Calculated properties

r2SCAN+rVV10 run on C₁₁H₁₃BrN₂O₂ (space group P2₁, monoclinic) finished: electron density of states mass = 4.1 m_e, effective density of conduction states at 300 K = 2.1e+20 per cm³, distance to the next conduction band = 0.00 eV, hole mass = 7.6 m_e, hole density of states mass = 14 m_e, effective density of valence states at 300 K = 1.3e+21 per cm³
r²SCAN run on La₂HfVN₅ (space group Cmc2₁, orthorhombic) finished: mean electron effective mass = 0.61 electron masses